Computed values

* CoTi₂W [P4/mmm, tetragonal], neutral W vacancy defect, supercell size: 32 atoms: r²SCAN mean radial shift ⟨Δr⟩ of the defect's first neighbours (negative if inward) -0.083 Å, maximum host-atom displacement 0.084 Å
* VRh [P4/mmm], (101) surface, 10.8 Å film: rev-vdW-DF2 (remark: doubtful: the cells may differ in a second way, such as a distortion that only some of them made, so their differences needn't come from the stated change) N(E) within ~0.2 eV of EF 0.919 states/eV per atom
* Al₃CuRu₂ [Cmmm, orthorhombic], (010) surface, 12.5 Å thick film: LDA WF 5.00 eV
* Ge₂Ni₂PdSi [P4mm, tetragonal]: optPBE-vdW N(E) within ~0.4 eV of EF 0.449 states/eV per atom
* ordered CdS₀.₆Se₀.₄ [Immm, orthorhombic], (100) surface, 7.7 Å thick film: PBEsol electron affinity (EA) 4.97 eV
* Pb₇S₅Se₂ [P1̄, triclinic]: HSE06 calculated largest gap near EF 0.841 eV, calculated E_LUMO − E_HOMO 0.841 eV
* Ag₅Se₄Sr [Immm, orthorhombic], (100) surface, 6.3 Å thick film: HSE06 N(E) within ~0.2 eV of EF 0.159 states/eV per atom
* ordered MgSn₀.₅Si₀.₅N₂ [I4̄2m, tetragonal], P dopant on a N site, 25% P-doped: HSE06 cell parameter a 4.778 Å, cell length c 9.934 Å, average distance from the dopant site to its nearest neighbor 2.209 Å, ΔV/V (per-atom volumes) 17.92 %
* Cd₃Zr [Pm3̄m, cubic], (111) surface, 15.0 Å thick film: HSE06 (remark: doubtful: it includes the strain energy of another functional's geometry) surface energy per unit area 1.09 J/m^2
* Co₃MnNi₃ [P6₃/m, hexagonal]: PBEsol formation energy 0.00 eV per atom
* Ni₃PtSi₂ [P4mm, tetragonal], Al dopant on a Si site (next to 5 Ni and 4 Pt), 1/8 substitution: r²SCAN N(E) within ~0.4 eV of EF 0.206 states/eV per atom
* Hf₆In₂N [P3̄m1, trigonal]: PET-OMAD-S (machine-learned potential) atomic volume 19.0 Å³ per atom
* Hf10Ga6N [P-31m], (11-20) surface, 7.9 Å film: HSE06 N(E) within ~0.2 eV of EF 0.611 states/eV per atom
* Ni [R-3m], neutral Ni interstitial, 27-atom cell, from the pure elements: PBEsol (remark: doubtful: it relaxed to a cell whose proportions differ from the given one's by over 8%) ΔEf 5.11 eV
* MnTi₇V₄Zr₄ [I4mm, tetragonal]: PBEsol density ρ 5.997 g/cm^3, average nearest-neighbor distance ⟨dNN⟩ 2.629 Å, cell parameter a 6.215 Å, cell length c 13.75 Å, average bond length from Ti to its 13 closest atoms 2.917 Å, average bond length from Mn to its 13 closest atoms 2.817 Å
* HfS₆SnTi [Cm, monoclinic], freestanding sheet, 1-layer: LDA valence band maximum below the vacuum level 6.60 eV